Computed values

formula, theory, Ta-Cl internuclear distance to the outgoing ligand in the undissociated reactant [Å], total Wiberg-Mayer bond order to the leaving ligand, relaxed force constant of the bond that breaks [N/m], atoms-in-molecules (AIM) charge on the leaving ligand in the reactant [e], electronic dissociation energy to unrelaxed fragments [kJ mol⁻¹]
gas-phase reaction TaCl4Br → TaCl3Br + Cl, PBE0-D3(BJ), 2.313, 0.96, 226, -0.55, 433
gas-phase reaction TaCl4(OtBu) → TaCl3(OtBu) + Cl, PBE0-D3(BJ), 2.344, 0.86, 194, -0.59, 465